First-principles data

In-Ga-Zn oxide (amorphous, 1:2:1 metal atomic ratio), O atom (bonded to 2 In and 2 Ga at 1.91 to 2.38 Å), sample 5, generated by quenching, no defect introduced; LAK on r2SCAN geometries (remark: such values missed their lab check; a learned potential made the glass); quadrupole coupling C_Q of ¹⁷O: 3.84 MHz
gas-phase dissociative electron attachment e⁻ + InF3(NCMe) → InF2(NCMe)⁻ (as loosely held pieces) + F, NCMe: acetonitrile; CCSD(T)//ωB97X-D3(BJ) (remark: not checked against measurements); thermochemical threshold energy at 0 K: 1.67 eV
cubic Ag (silver) (Fm-3m), Ag-site Os impurity at the edge dislocation (b = 1/2⟨110⟩), 1/2⟨110⟩(111) slip system, dislocation line along ⟨112⟩, one defect every 9.9 Å along the dislocation; DFT-PBEsol; distance from Os to its nearest atom (in the bulk): 2.82 Å; Löwdin charge of Os (in the bulk): -0.45 e
In-Ga-Zn oxide (amorphous, 2:3:1 metal atomic ratio), O atom (bonded to 2 In and 2 Ga; 3.49 Å from the defect) at an O vacancy holding one H (charge +1; as H on metal; the missing O was bonded to 1 In, 1 Ga and 2 Zn; nearest metals Zn at 1.9 Å, Zn at 2.0 Å, Ga at 2.1 Å, In at 2.4 Å and In at 3.3 Å); DFT (r2SCAN) (remark: such values missed their lab check; a learned potential made the glass); quadrupole coupling C_Q of ¹⁷O: 3.00 MHz; field-gradient asymmetry η: 0.65
7.6×10²⁰ cm⁻³ Pb-doped SiC (polytype 3C, F-43m, C-site dopant fraction 1.56%), periodic dopants in the neutral charge state, lattice vectors of the r2SCAN-relaxed undoped host, spin-orbit effects omitted; DFT (r2SCAN) (remark: the same calculation in HSE06 missed its lab check; other states lie between the host-like edges); calculated change in the band gap on doping (between the host-like band edges): 0.102 eV
hexagonal Pd2Si (palladium silicide) (P-62m), vacancy-mediated Nb diffusion, replacing palladium, with a palladium-site vacancy as its partner; optB86b-vdW on r2SCAN geometries (remark: not checked against measurements; activation energies built on it missed their lab check); migration barrier (within the (001) plane): 1.87 eV; top of the highest hop in which the guest moves (above the lowest guest-vacancy pair): 1.87 eV
vacant O site near the amorphous Al2O3/monolayer WSe2 interface, interface 2, depth 2.5 Å into a-Al2O3, 3 aluminum neighbors; HSE06+D3(BJ) (remark: one site in one model; a metastable level; not converged with the cell's size; a lower structure may be missing; this method missed its lab check); transition level above valence band of monolayer WSe2 (+2/+1): 1.00 eV; transition level below conduction band of monolayer WSe2 (+2/+1): 0.75 eV; transition level above valence band of amorphous Al2O3 (+2/+1): 3.25 eV; transition level below conduction band of amorphous Al2O3 (+2/+1): 2.19 eV
Ta(110) (clean surface), surface Ta atom (bonded to 10 Ta, and to Si of the adsorbate; level with the adsorbate-free surface's top heavy atom) beside the adsorbed product of the step SiH4 → SiH3* + H*, areal coverage of 0.81 per square nanometer; r2SCAN ΔSCF on r2SCAN+rVV10 geometries (remark: its lab check passed, but had no case like this; the product may have lower forms); core-level Ta 4f7/2 binding energy (from the Fermi level, calibrated to one measured line): 21.81 eV; core-level Ta 4f7/2 binding-energy shift (relative to the substrate's own line): 0.24 eV; initial-state part of the Ta 4f7/2 shift (relative to the substrate's own line): 0.31 eV; final-state (screening) part of the Ta 4f7/2 shift (relative to the substrate's own line): -0.07 eV
amorphous In-Zn oxide (In:Zn = 5:1), In atom (bonded to 6 O; to 5 O without the defect; 2.87 Å from the defect) at interstitial H (charge -1; as a hydroxyl; nearest metals Zn at 2.5 Å, Zn at 2.7 Å, In at 2.8 Å, In at 2.8 Å and In at 2.9 Å); DFT (r2SCAN) (remark: such values missed their lab check, which had only other elements; a learned potential made the glass; it may ionize in a larger cell; metals trap two of the electrons, and in HSE06 such forms are almost never as stable as charge +1); quadrupole coupling C_Q of ¹¹⁵In: 307 MHz; field-gradient asymmetry η: 0.72
alpha-quartz silica (P3221), Ga(Si)-H(i) pair, most favourable atomic arrangement for each defect charge; DD-r2SCAN (remark: the supercell may bias an open shell's anisotropy; not checked against measurements); slope of the formation energy with tensile biaxial strain in the (001) plane (charge +1, Fermi level at the valence band top): -37 meV/%; slope of the formation energy with tensile strain under uniaxial stress along [100] (charge +1, Fermi level at the valence band top, minimum over orientations): -35 meV/%; slope of the formation energy with tensile strain under uniaxial stress along [100] (charge +1, Fermi level at the valence band top, maximum over orientations): 3 meV/%
unsupported (100) nanosheet comprising 8 cationic layers of t-Hf0.5Zr0.5O2 (P42/nmc), indexed with a = 3.6 Å, b = 3.6 Å, c = 5.2 Å, alternating Hf/Zr layers, coverage of 1 HCl per 37 Å² surface cell on each side; r2SCAN+rVV10 (remark: not checked against measurements; sensitive to the arrangement of H; the k-mesh can miss a band edge); ionisation energy (mean of both faces): 8.02 eV; electron affinity (mean of both faces): 3.46 eV; calculated band gap (counting any surface states): 4.5 eV
bare Rh(111), C atom (in C2H6N; bonded to 3 H and N; one of 2 alike) of the adsorbed product of the step Hf(NMe2)4 → Hf(NMe2)3* + NMe2*, coverage 1.01 per nm²; RPBE ΔSCF on r2SCAN+rVV10 geometries (remark: not checked against measurements; the product may have lower forms); core-level C 1s binding-energy shift (relative to C bonded to 3 H and N in gaseous Hf(NMe2)4, a mean over 8 such atoms, after adding the adsorbate-free surface's work function): -0.74 eV
Ni2Al3 (P-3m1), Ti migration by the vacancy mechanism, on Al's site, paired with a vacancy of Al; RPBE on r2SCAN geometries (remark: not checked against measurements); solute-vacancy binding energy (positive if they attract): 0.10 eV
Ge-Ge scission by OH⁻(aq) (Ge model cluster: Ge(GeH3)(OH)2-GeH3), 2 additional explicit water molecules, 1 M etchant, associative mechanism; ωB97M-V/SMD//B3LYP-D4 (remark: this method missed its lab check); Gibbs energy of the product complex relative to the separated reactants (25 °C): -12.3 kJ/mol
tetragonal PbTiO3 (P4mm), Fe on Pb's site; hybrid DFT (HSE06); distance from the Fe atom to its nearest neighbour, O (charge +1): 1.82 Å; displacement of the Fe atom from the lattice site (charge +1): 1.29 Å; distance from the Fe atom to its nearest neighbour, O (charge 0): 2.01 Å; displacement of the Fe atom from the lattice site (charge 0): 0.91 Å; distance from the Fe atom to its nearest neighbour, O (charge -2): 1.99 Å; displacement of the Fe atom from the lattice site (charge -2): 1.15 Å
cyclo[C(CH2CH3)CH2CH2CH2CH](ads) on NiAl(100), Al-terminated; rev-vdW-DF2 (remark: this method missed its lab check on binding energies); harmonic free energy of adsorption at 10 Pa (200 °C): -0.37 eV; harmonic free energy of adsorption at 10 Pa (300 °C): -0.08 eV; harmonic free energy of adsorption at 10 Pa (400 °C): 0.20 eV
initially bare NiSi(010), in the setting Pnma, whose b is the shortest axis, after adsorbing 0.9 S per nm², reaction 1/2 S2(g) → S(surface), 1.13 nm² cell; r2SCAN+rVV10 (remark: not checked against measurements; a rebuilt layer, which a real surface needn't reach; the starting surface has a lower form); mean reaction energy (from zero up to this coverage): -2.80 eV
the reactant complex of the gas-phase abstraction Nb(CH3O)5 + OH → Nb(CH3O)4(HCHO) + H2O, doublet; ωB97X-D3(BJ); C-H distance (bond that the reaction breaks): 1.10 Å; C-H Mayer bond order (bond that the reaction breaks): 0.96; O-H distance (bond that the reaction forms): 2.44 Å; O-H Mayer bond order (bond that the reaction forms): 0.00
initially bare bixbyite In2O3(111), after replacing 5.1 O per nm² by 2 F each, reaction O(surface) + 2 HF(g) → 2 F(surface) + H2O(g), 1.78 nm² cell; HSE06//r2SCAN+rVV10 (remark: not checked against measurements; a rebuilt layer, which a real surface needn't reach); mean reaction energy (from 3.4 per nm² up to this coverage): -1.19 eV
wet-etch cleavage of the Si-C bond of SiF3-CH2F by HF2⁻ in water (cluster stand-in for an as-deposited or plasma-exposed low-k film), 3 additional explicit water molecules, 1 M etchant, associative mechanism; ωB97M-V/SMD//B3LYP-D4 (remark: this method missed its lab check); Gibbs energy barrier at 25 °C (largest rise from the reactants or any minimum reached first): 95.4 kJ/mol; log10 of the Eyring rate per bond in s⁻¹ (25 °C, 1 mol/L of etchant): -3.9; log10 of the second-order Eyring rate constant per bond in L mol⁻¹ s⁻¹ (25 °C, dilute limit): 1.2
ZrSiO4 (I41/amd), vacancy of O next to a vacancy of O, charge +1, spin 1/2, about C2v symmetry, nucleus: Zr with 7 O at 2.05 to 2.25 Å, 3.7 Å from the atom with the most spin, mean of 2 alike; hybrid DFT (HSE06) (remark: hardly checked against measurements for such a metal; the orbital term is left out, and may be large; the isotropic part lacks core polarization); axial ⁹¹Zr hyperfine coupling b (A∥ = a + 2b): -5.35 MHz
a-Ga-Zn-O (cation ratio Ga:Zn = 1:2), Ga atom (neighbours O at 1.88, 1.91, 1.91, 1.98 and 2.01 Å; nearest metal Zn at 2.83 Å; 4.62 Å from the defect) at an O vacancy (charge +1; the missing O was bonded to 3 Ga and 1 Zn; nearest metals Ga at 1.7 Å, Ga at 1.9 Å, Ga at 2.3 Å, Zn at 2.4 Å and Ga at 3.1 Å); DFT (r2SCAN) (remark: not checked against measurements; a learned potential made the glass; this method's Ga and In couplings were 30 to 70% too small in two measured radicals; the isotropic part lacks core polarization; this form is never the stable one in HSE06); isotropic ⁶⁹Ga hyperfine coupling: 41.4 MHz; principal ⁶⁹Ga hyperfine value (smallest in size): 37.9 MHz; principal ⁶⁹Ga hyperfine value (middle in size): 39.0 MHz; principal ⁶⁹Ga hyperfine value (largest in size): 47.1 MHz
bare Si(100), with buckled dimers (p(2×2)), one impact of a neutral 50 eV Xe atom, incident along the normal, aimed at a point 0.1 Å from the highest Si atom, on a line that passes 0.10 Å from Si at the top and 1.82 Å from Si 1.4 Å below the top, slab at 0 K; PBEsol on r2SCAN geometries (remark: not checked against measurements; the slab is thin for this impact; not converged with the k-mesh; one trajectory, not a mean); lasting energy change (of the relaxed slab holding the Xe and whatever left it, at rest, over the untouched slab and the free projectile): 12.21 eV
In-Ga-Zn oxide (amorphous, 1:4:1 metal atomic ratio), O atom (bonded to 3 Ga; 3.36 Å from the defect) at interstitial H (charge +1; as a hydroxyl; nearest metals Zn at 2.5 Å, Ga at 2.5 Å, Ga at 2.6 Å, Zn at 2.6 Å and Ga at 2.7 Å); DFT (r2SCAN) (remark: such values missed their lab check; a learned potential made the glass); quadrupole coupling C_Q of ¹⁷O: 5.92 MHz; field-gradient asymmetry η: 0.34